1. InBi (P2/m), 3 + 3 superlattice: PBEsol average bond length from Bi to its 6 closest atoms 3.222 Å, average bond length from In to its 6 closest atoms 3.163 Å
2. K2BiSbS2Te2 (Pm), 3 + 3 superlattice: PBEsol average bond length from Bi to its 6 closest atoms 2.986 Å, average bond length from Sb to its 6 closest atoms 2.930 Å
3. BiTeSe (C2/m): PBEsol average bond length from Bi to its 6 closest atoms 3.004 Å